DFT results

Calculations on a neutral V_{Al} center (next to 4 P) in orthorhombic ordered AlP0.75As0.25 in Pmm2 (32 atoms per supercell, pure elements as reference) with r²SCAN+D4 (remark: doubtful: it includes the strain energy of another functional's geometry) yield a formation energy of 5.5 eV.